DFT results

formula  symmetry  case  method  remark  core-site defect level (+1/0) above bulk Ev [eV]  core-site defect level (0/-1) above bulk Ev [eV]
SiC  P63mc  Na_i at the C-terminated core of the 90° Shockley partial of a basal-plane dislocation, 4H polytype, Burgers vector 1/3⟨1-100⟩, line along ⟨11-20⟩, glide plane (0001), core structure: glide set, with the single-period reconstruction, one defect per 12.3 Å of line  r²SCAN  not checked against measurements  1.42  1.91